rev-vdW-DF2 predicts that CH₃NH on the mixed aluminum/nickel-terminated NiAl (110) surface has a shortest interfacial N–Al bond, adsorbate N to surface Al of 1.93 Å, a shortest interfacial N–Ni bond, adsorbate N to surface Ni of 2.06 Å, a d_C–H of the adsorbed species of 1.10 Å, a d_C–N of the adsorbed species of 1.48 Å and a d_N–H of the adsorbed species of 1.03 Å.
r2SCAN+rVV10 gives trisilylamine adsorbed on amorphous Al2O3 with 7.2 F per nm² (coverage 0.90 per nm², intact) (remark: one small patch, and a learned potential made the glass; the surface is metastable, as it has a lower form) a closest bonding distance of adsorbate N to surface Al of 2.05 Å, a maximum change in Si–N bond length upon adsorption of 0.095 Å and a maximum change in Si–H bond length upon adsorption of -0.016 Å.